Calculated properties

the aqueous conversion of [Cd(C6H5N3)(H2O)5]²⁺ (octahedral, singlet, ligand bound by 1 ring N, protonated at ring N) to [Cd(C6H5N3)(H2O)6]²⁺ (pentagonal bipyramidal, singlet, ligand bound by 1 ring N, protonated at ring N) (balanced by liquid water; ligand, in any protonation state: benzotriazole) was studied in ωB97M-V/SMD//B3LYP-D4 with 12 explicit outer waters and a learned potential's vibrations (remark: not checked against measurements; unsure by about 10 kJ/mol), where its standard Gibbs energy change at 25 °C equals 29.0 kJ/mol.